Computed values

one nickel atom on free-standing monolayer 1H-MoTe2 with oxygen in place of one tellurium of the upper face
functional: rev-vdW-DF2 on r2SCAN+rVV10 geometries
remark: not checked against measurements
energy barrier for penetration through the sheet from above, measured from the landing site: 0.53 eV
bottom-to-top penetration barrier (E_b) from the as-landed adsorbed state: 0.78 eV

amorphous WO3 with 4.1 OH/nm² (model of the native oxide on W), reaction O-H* + SiMe3(NMe2) → O-SiMe3* + HNMe2 (SiMe3(NMe2) = (dimethylamino)trimethylsilane), 1.46 nm² supercell
functional: optB88-vdW//r2SCAN+rVV10
remark: not checked against measurements; one patch of a glass that a learned potential made
reaction energy to the adsorbed products, relative to the separated reactants: -0.93 eV
reaction energy from the separated reactants to the separated products: -0.79 eV
ΔE_des (gaseous product): 0.14 eV